First-principles data

formula, space group, case, functional, result, experiment
Sr4ZnCdSn4O2S12, P-4, -, r²SCAN, atomic volume 25.6 Å³/atom, -
Sn4Ti6Zr, "R-3m, No. 166", -, HSE, computed VBM–CBM gap 0.00 eV, -
wurtzite indium(III) antimonide, "P63mc, No. 186", +2.25% shear strain between [11-20] and [0001], HSE, computed VBM–CBM gap 0.31 eV, "unstrained InSb (cubic, F-43m): band gap = 0.18 eV (300 K)"
Au3W, "P63/mmc, No. 194", -, WC, electronic density of states near the Fermi level (within about 0.2 eV) 0.893 states/eV per atom, -
Pd3RhNi, Cm, -, mBEEF, electronic density of states near the Fermi level (within about 0.2 eV) 0.908 states/eV per atom; spin polarization near the Fermi level -51.28 %; largest local magnetic moment (spin contribution) 1.178 μ_B, -
TiTaW3, Fmm2, -, r²SCAN, electronic density of states near the Fermi level (within about 0.2 eV) 0.851 states/eV per atom, -
RuTa5, "C2/m, No. 12", -, GGA-PBEsol, computed VBM–CBM gap 0.00 eV, -
PdHf2As4, "P-4m2, No. 115", -, PET-MAD-S 1.6 (machine-learned potential), Hill shear modulus 48.63 GPa; aggregate Young's modulus Y (VRH) 128.8 GPa; elastic stiffness coefficient c11 182.4 GPa; elastic stiffness coefficient c12 87.48 GPa; elastic stiffness coefficient c13 100.7 GPa; elastic stiffness coefficient c33 158.6 GPa, -